Formula, Case, Functional, Remark, (0/-) charge transition level below the CBM [eV], (-/2-) charge transition level below the CBM [eV], (0/2-) charge transition level above the VBM [eV], (0/-) charge transition level above the VBM [eV], (-/2-) charge transition level above the VBM [eV]
O at an interstitial site in a-InGaZnO₄, "at a site where it rests at charge 0 as a peroxide ion, with O bonded to Ga at 1.86 Å, and O bonded to Zn at 2.01 Å, In at 2.15 Å", HSE06 (relaxed in HSE06), "a learned potential made the glass; not checked against measurements, and a related check on crystals missed; one site in one model", 0.53, 1.41, 1.66, 2.10, 1.22